| crystal | case | method | remark | result |
|---|---|---|---|---|
| non-crystalline In-Zn oxide of metal composition In:Zn = 1:2 | O atom (bonded to 2 In and 2 Zn; 2.84 Å from the defect) at an O vacancy with one H 2.4 Å away (charge -1; as H on metal; the missing O was bonded to 2 In and 2 Zn; the metals nearest to the vacant site are In at 1.8 Å, Zn at 2.2 Å, In at 2.4 Å, Zn at 2.4 Å and Zn at 3.5 Å) | r2SCAN meta-GGA | such values missed their lab check; a learned potential made the glass; it may ionize in a larger cell; metals trap two of the electrons, and in HSE06 such forms are almost never as stable as charge +1 | C_Q(¹⁷O) -2.31 MHz; asymmetry parameter η of the electric field gradient tensor 0.44 |
| non-crystalline Ga-Zn oxide of metal composition Ga:Zn = 2:1 | O atom (bonded to 3 Ga; 2.68 Å from the defect) at an O vacancy with one H 2.6 Å away (charge -1; as H on metal; the missing O was bonded to 3 Ga; the metals nearest to the vacant site are Ga at 1.4 Å, Ga at 1.6 Å, Ga at 2.2 Å, Ga at 3.4 Å and Zn at 3.4 Å) | LAK on r²SCAN geometries | such values missed their lab check; a learned potential made the glass; metals trap two of the electrons | C_Q(¹⁷O) 5.50 MHz |
| amorphous InGaZnO_x (In/Ga/Zn molar ratio 1/3/2) | O atom (bonded to 2 Ga and 2 Zn; 3.27 Å from the defect) at an O vacancy with one H 3.9 Å away (charge -1; as H on metal; the missing O was bonded to 2 Ga and 1 Zn; the metals nearest to the vacant site are Zn at 1.2 Å, Ga at 1.8 Å, Ga at 2.2 Å, Zn at 3.1 Å and Zn at 3.6 Å) | LAK on r²SCAN geometries | such values missed their lab check; a learned potential made the glass; metals trap two of the electrons, and in HSE06 such forms are almost never as stable as charge +1; includes a lasting rearrangement of the glass | C_Q(¹⁷O) 2.12 MHz |
| non-crystalline In-Zn oxide of metal composition In:Zn = 1:3 | O atom (bonded to 4 Zn at 1.93 to 2.03 Å), no defects, quench #6 | LAK on r²SCAN geometries | such values missed their lab check; a learned potential made the glass | C_Q(¹⁷O) -1.96 MHz |
| amorphous InGaZnO_x (In/Ga/Zn molar ratio 1/2/1) | O atom (bonded to 3 Ga and 1 Zn; 3.51 Å from the defect) at interstitial H (charge -1; as a hydroxyl; nearest metals Ga at 2.5 Å, Ga at 2.5 Å, Ga at 2.8 Å, In at 2.8 Å and In at 3.0 Å) | LAK on r²SCAN geometries | such values missed their lab check; a learned potential made the glass; it may ionize in a larger cell; metals trap two of the electrons, and in HSE06 such forms are almost never as stable as charge +1; includes a lasting rearrangement of the glass | C_Q(¹⁷O) -2.11 MHz |
| amorphous Ga-Zn oxide (Ga:Zn = 5:1) | O atom (bonded to 3 Ga; 3.70 Å from the defect) at interstitial H (charge +1; as a hydroxyl; nearest metals Ga at 2.4 Å, Zn at 2.5 Å, Ga at 3.0 Å, Ga at 3.1 Å and Ga at 3.2 Å) | HSE06 on r²SCAN geometries | such values missed their lab check; a learned potential made the glass | C_Q(¹⁷O) 6.57 MHz |
| non-crystalline In-Ga oxide of metal composition In:Ga = 2:1 | O atom (bonded to 2 In and 2 Ga at 1.93 to 2.22 Å), no defects, quench #3 | r²SCAN with semicore states | such values missed their lab check; a learned potential made the glass | C_Q(¹⁷O) -2.31 MHz |
| amorphous Ga-Zn oxide (Ga:Zn = 1:1) | O atom (bonded to 2 Ga and 2 Zn at 1.88 to 2.16 Å), defect-free, quenched sample 3 | LAK on r²SCAN geometries | such values missed their lab check; a learned potential made the glass | C_Q(¹⁷O) 1.91 MHz |
| non-crystalline In-Zn oxide of metal composition In:Zn = 5:1 | O atom (bonded to 4 In at 2.11 to 2.29 Å), no defects, quench #3 | LAK on r²SCAN geometries | such values missed their lab check; a learned potential made the glass; the sign means little, as η is near 1 | C_Q(¹⁷O) -1.44 MHz |
| non-crystalline In-Ga oxide of metal composition In:Ga = 1:5 | O atom (of a hydroxyl; neighbours Ga at 1.86 Å (which has 4 O), In at 2.32 Å (4 O); H at 0.989 Å; 0.99 Å from the defect) at interstitial H (charge -1; as a hydroxyl; nearest metals Ga at 2.4 Å, In at 2.6 Å, Ga at 2.7 Å, Ga at 2.9 Å and Ga at 2.9 Å) | r2SCAN meta-GGA | such values missed their lab check; a learned potential made the glass; metals trap two of the electrons, and in HSE06 such forms are almost never as stable as charge +1 | C_Q(¹⁷O) 6.17 MHz; asymmetry parameter η of the electric field gradient tensor 0.68 |
| amorphous InGaZnO_x (In/Ga/Zn molar ratio 2/1/2) | O atom (bonded to 2 In and 1 Ga; to 2 In, 1 Ga and 1 Zn without the defect; 2.79 Å from the defect) at an O vacancy holding one H (charge -1; as H on metal; the missing O was bonded to 3 In and 1 Ga; nearest metals Ga at 1.8 Å, In at 2.2 Å, In at 2.4 Å, In at 2.5 Å and Ga at 3.4 Å) | LAK on r²SCAN geometries | such values missed their lab check; a learned potential made the glass; it may ionize in a larger cell; metals trap two of the electrons, and in HSE06 such forms are almost never as stable as charge +1 | C_Q(¹⁷O) 3.22 MHz |
| amorphous In-Ga oxide (In:Ga = 1:2) | O atom (bonded to 2 In and 2 Ga; 3.93 Å from the defect) at an O vacancy (charge +2; the missing O was bonded to 1 In and 2 Ga; nearest metals Ga at 2.1 Å, Ga at 2.4 Å, Ga at 2.8 Å, In at 3.2 Å and Ga at 3.4 Å) | r2SCAN meta-GGA | such values missed their lab check; a learned potential made the glass; includes a lasting rearrangement of the glass | C_Q(¹⁷O) -1.75 MHz; asymmetry parameter η of the electric field gradient tensor 0.83 |
| a-InGaZnO4 cooled at a rate of 3 × 10¹² K/s | O atom (bonded to 1 Ga and 2 Zn; to 1 Ga and 3 Zn without the defect; 2.53 Å from the defect) at an O vacancy (charge +2; the missing O was bonded to 1 Ga and 2 Zn; nearest metals Zn at 2.2 Å, Ga at 2.7 Å, Zn at 2.8 Å, Zn at 3.0 Å and Ga at 3.5 Å) | LAK on r²SCAN geometries | such values missed their lab check; a learned potential made the glass; includes a lasting rearrangement of the glass | C_Q(¹⁷O) 5.08 MHz |
| non-crystalline Ga-Zn oxide of metal composition Ga:Zn = 1:2 | O atom (bonded to 2 Ga and 1 Zn; 2.87 Å from the defect) at an O vacancy holding one H (charge -1; as H on metal; the missing O was bonded to 1 Ga and 3 Zn; nearest metals Ga at 1.8 Å, Zn at 2.1 Å, Zn at 2.2 Å, Zn at 2.8 Å and Zn at 3.2 Å) | r2SCAN meta-GGA | such values missed their lab check; a learned potential made the glass; metals trap two of the electrons, and in HSE06 such forms are almost never as stable as charge +1 | C_Q(¹⁷O) -4.16 MHz; asymmetry parameter η of the electric field gradient tensor 0.61 |
| amorphous In-Ga-Zn oxide (In:Ga:Zn = 1:3:6) | O atom (bonded to 2 In and 2 Zn; 2.80 Å from the defect) at an O vacancy holding one H (charge +1; as H on metal; the missing O was bonded to 3 In and 1 Zn; nearest metals In at 2.2 Å, In at 2.5 Å, Zn at 2.5 Å, In at 2.5 Å and In at 3.0 Å) | r2SCAN meta-GGA | such values missed their lab check; a learned potential made the glass | C_Q(¹⁷O) 2.84 MHz; asymmetry parameter η of the electric field gradient tensor 0.27 |
| amorphous InGaZnO_x (In/Ga/Zn molar ratio 3/1/1) | O atom (bonded to 3 In and 1 Ga; 2.54 Å from the defect) at an O vacancy holding two H (charge 0; as two H on metals; the missing O was bonded to 4 In; nearest metals In at 2.1 Å, In at 2.2 Å, In at 2.4 Å, In at 2.6 Å and In at 3.8 Å) | LAK on r²SCAN geometries | such values missed their lab check; a learned potential made the glass; the structure isn't a minimum in HSE06 | C_Q(¹⁷O) 2.54 MHz |
| amorphous InGaZnO_x (In/Ga/Zn molar ratio 10/1/1) | O atom (bonded to 3 In at 2.09 to 2.11 Å), no defects, quench #5 | r²SCAN with semicore states | such values missed their lab check; a learned potential made the glass | C_Q(¹⁷O) 5.17 MHz |
| amorphous In-Zn oxide (In:Zn = 1:1) | O atom (bonded to 4 In at 2.18 to 2.25 Å), defect-free, quenched sample 5 | LAK on r²SCAN geometries | such values missed their lab check; a learned potential made the glass | C_Q(¹⁷O) -2.19 MHz |
| amorphous Ga2O3 | O atom (bonded to 3 Ga; 2.10 Å from the defect) at an O vacancy holding two H (charge +2; as one H on metal and a hydroxyl; the missing O was bonded to 3 Ga; nearest metals Ga at 1.8 Å, Ga at 1.9 Å, Ga at 2.3 Å, Ga at 3.0 Å and Ga at 3.7 Å) | r2SCAN meta-GGA | such values missed their lab check; a learned potential made the glass | C_Q(¹⁷O) 5.94 MHz; asymmetry parameter η of the electric field gradient tensor 0.11 |
| amorphous In-Zn oxide (In:Zn = 2:1) | O atom (bonded to 1 In and 3 Zn at 1.93 to 2.14 Å), defect-free, quenched sample 8 | r²SCAN with semicore states | such values missed their lab check; a learned potential made the glass | C_Q(¹⁷O) 2.18 MHz |
| amorphous InGaZnO_x (In/Ga/Zn molar ratio 3/2/1) | O atom (bonded to 1 In, 1 Ga and 1 Zn at 1.83 to 2.15 Å), no defects, quench #3 | LAK on r²SCAN geometries | such values missed their lab check; a learned potential made the glass | C_Q(¹⁷O) 4.49 MHz |
| glassy In2O3 | O atom (bonded to 4 In at 2.12 to 2.35 Å), no defects, quench #6 | r²SCAN with semicore states | such values missed their lab check; a learned potential made the glass; the sign means little, as η is near 1 | C_Q(¹⁷O) -1.51 MHz |
| amorphous InGaZnO_x (In/Ga/Zn molar ratio 5/1/3) | O atom (bonded to 3 In at 2.05 to 2.16 Å), no defects, quench #6 | LAK on r²SCAN geometries | such values missed their lab check; a learned potential made the glass | C_Q(¹⁷O) 5.13 MHz |
| amorphous InGaZnO_x (In/Ga/Zn molar ratio 1/4/1) | O atom (bonded to 1 In and 2 Ga; 3.06 Å from the defect) at an O vacancy holding two H (charge 0; as two H on metals; the missing O was bonded to 2 Ga and 1 Zn; nearest metals Ga at 1.8 Å, Ga at 2.4 Å, Zn at 2.6 Å, Ga at 3.0 Å and Ga at 3.6 Å) | LAK on r²SCAN geometries | such values missed their lab check; a learned potential made the glass; includes a lasting rearrangement of the glass | C_Q(¹⁷O) 4.71 MHz |